{"compound": "ordered Hf0.25Zr0.75O2", "space_group": "P-4m2, no. 115", "system": "(001) plane strained biaxially by +1.5%", "method": "GGA-PBEsol", "strain along the (001) plane normal [%]": -0.580}
{"compound": "rutile vanadium dioxide", "space_group": "P4_2/mnm, no. 136", "system": "(001) plane strained biaxially by +2.4%", "method": "GGA-PBE", "strain along the (001) plane normal [%]": -1.360}